Within ωB97M-V//ωB97X-D3(BJ), gaseous C6H4I (SMILES Ic1[c]cccc1) (remark: not checked against measurements) is found to have an adiabatic ionization energy of 8.18 eV.
gaseous CH2FCH=CH2 (name: 3-fluoropropene) was studied in r2SCAN-D4//ωB97X-D3(BJ), where its adiabatic ionization energy equals 9.62 eV.
gaseous Co(NO)(OH2) (name: aqua(nitrosyl)cobalt) was studied in ωB97M-V//ωB97X-D3(BJ) (remark: not checked against measurements; spin-contaminated; a ground state's spin is unsure), where its adiabatic ionization energy equals 6.23 eV.
Within CCSD(T)//ωB97X-D3(BJ), gaseous NiI (name: nickel monoiodide) (remark: not checked against measurements; includes a large, rough spin-orbit shift; a ground state's spin is unsure) is found to have an adiabatic ionization energy of 8.66 eV.
gaseous GeH(GeH3) (name: (germyl)hydridogermanium) was studied in ωB97M-V//ωB97X-D3(BJ) (remark: not checked against measurements), where its adiabatic ionization energy equals 8.15 eV, its vertical electron affinity equals 1.41 eV, its adiabatic electron affinity equals 1.55 eV and its anion vertical detachment energy equals 1.61 eV.
Within r2SCAN-D4//ωB97X-D3(BJ), gaseous Al(nPr)Cl2 (name: dichloro(propyl)aluminium) is found to have an adiabatic ionization energy of 9.05 eV.
Within ωB97M-V//ωB97X-D3(BJ), gaseous PH3 (name: phosphine) (remark: not checked against measurements) is found to have an adiabatic ionization energy of 9.85 eV.
Within B2GP-PLYP-D3(BJ)//ωB97X-D3(BJ), gaseous GaCl2(NMe2) (name: dichloro(dimethylamido)gallium) (remark: not checked against measurements) is found to have an adiabatic ionization energy of 8.39 eV, an adiabatic electron affinity of 1.12 eV and an anion vertical detachment energy of 2.22 eV.
gaseous (CH3)3CNCH was studied in ωB97M-V//ωB97X-D3(BJ) (remark: not checked against measurements), where its adiabatic ionization energy equals 5.88 eV.
Within B2GP-PLYP-D3(BJ)//ωB97X-D3(BJ), gaseous Ni(MeCp) (name: (methylcyclopentadienyl)nickel) (remark: this method's mean absolute error is over its lab check's limit; a ground state's spin is unsure) is found to have an adiabatic ionization energy of 7.19 eV.
gaseous ZrBr2 (name: zirconium dibromide) was studied in B2GP-PLYP-D3(BJ)//ωB97X-D3(BJ) (remark: not checked against measurements), where its adiabatic ionization energy equals 7.12 eV and its vertical electron affinity equals 1.39 eV.
gaseous PtH (name: platinum monohydride) was studied in r2SCAN-D4//ωB97X-D3(BJ) (remark: not checked against measurements; includes a large, rough spin-orbit shift; the ion may have a lower form), where its adiabatic ionization energy equals 9.46 eV.
Within B2GP-PLYP-D3(BJ)//ωB97X-D3(BJ), gaseous Si(SiH3)3 (name: tris(silyl)silicon) is found to have an adiabatic ionization energy of 7.18 eV.
gaseous VH2 (name: vanadium dihydride) was studied in B2GP-PLYP-D3(BJ)//ωB97X-D3(BJ) (remark: not checked against measurements; an electronic state is unsure), where its adiabatic ionization energy (the cation is rearranged) equals 6.62 eV.
Within B2GP-PLYP-D3(BJ)//ωB97X-D3(BJ), gaseous BBr3(SMe2) (name: tribromo(dimethyl sulfide)boron) (remark: not checked against measurements; DFT may falsely share the charge between the ion's pieces) is found to have an adiabatic ionization energy (the cation is in loosely held pieces) of 8.89 eV.
gaseous GaMe2(NMe2) (name: (dimethylamido)dimethylgallium) was studied in PBE0-D3(BJ)//ωB97X-D3(BJ) (remark: not checked against measurements), where its adiabatic ionization energy equals 7.29 eV.